Compound; Symmetry; Case; Method; Remark; Result
TiVW2N2; C2; -; PET-OMat-S (machine-learned potential); -; volume 12 Å³/atom
Pt4Pb3Si3; P-6m2; -; PBE; -; density of states within about 0.2 eV of the Fermi level 0.459 states/eV per atom
Sc2Ni2N3Cl3; P-6m2; -; r²SCAN; doubtful; "density of states within about 0.2 eV of the Fermi level 0.216 states/eV per atom; spin polarisation near the Fermi level -10.57 %"
MoReS2Se2; P-6m2; (0001) biaxial strain, ε = +1%; PBE+D3(BJ); -; "density of states within about 0.2 eV of the Fermi level 0.445 states/eV per atom; energy relative to the unstrained cell 1.861 meV/atom; mean in-plane stress, positive in tension 1.704 GPa"
RuAg; P4/mmm; -; PBEsol; -; lowest optical phonon at the zone centre (negative if imaginary) 129.2 cm⁻¹
Al5BN3P3; Cm; keeping the Ga5BN3P3 lattice; PBEsol; -; density of states within about 0.4 eV of the Fermi level 0.063 states/eV per atom
Mn3Fe3Ni4; P4/mmm; -; MEAM (force field); -; volume 12 Å³/atom
PtNiAl2; Pmn21; (100) biaxial strain, ε = -3%; PBE; -; "density of states within about 0.2 eV of the Fermi level 0.329 states/eV per atom; energy relative to the unstrained cell 17.07 meV/atom; mean in-plane stress, positive in tension -7.041 GPa"
half-Heusler ScNiSb; -; -; MACE-MPA-0 (machine-learned potential); -; formation energy -0.9 eV/atom
stannite Cu2CdSnSe4; I-42m; -2.4% biaxial strain in the (001) plane, other dimensions held; r²SCAN; without LO-TO splitting; highest zone-center phonon frequency 245 cm-1
Cs2AgScCl6; P-3m1; -; PET-OMat-S (machine-learned potential); -; lowest optical phonon at the zone centre (negative if imaginary) 27.01 cm⁻¹
4H hexagonal elemental silver; -; -; optB88-vdW; -; "density of states within about 0.2 eV of the Fermi level 0.282 states/eV per atom; mean Fermi velocity 13.85 10⁵ m/s; energy relative to the R-3m structure 0.63 meV/atom"
Ge7Si; P3m1; (0001) biaxial strain, ε = -1%; Tersoff (force field); -; volume 22 Å³/atom
CrMoN2; Pmm2; -1.5% biaxial strain in the (001) plane; PBEsol; -; "density of states within about 0.2 eV of the Fermi level 0.587 states/eV per atom; mean Fermi velocity 3.680 10⁵ m/s; energy relative to the unstrained cell 11.25 meV/atom; mean in-plane stress, positive in tension -13.37 GPa"
SrC2N2Se2; C2/c; -; r²SCAN; -; formation energy -0.5 eV/atom
Pb2TiRuO6; I4/m; uniaxial strain ∥ [001]: +1.6%; HSE06; -; largest spin moment on one atom 1.144 μB